Calculations on an O atom (bonded to 1 In and 2 Ga; 2.71 Å from the defect) at interstitial H (charge -1; as a hydroxyl; nearest metals Zn at 2.3 Å, Ga at 2.3 Å, In at 2.5 Å, Ga at 2.8 Å and In at 2.8 Å) in amorphous InGaZnO4 cooled from the melt at 3 K/ps with LAK on r2SCAN geometries (remark: such values missed their lab check; a learned potential made the glass; it may ionize in a larger cell; metals trap two of the electrons, and in HSE06 such forms are almost never as stable as charge +1) yield a quadrupole coupling C_Q of ¹⁷O of 5.35 MHz.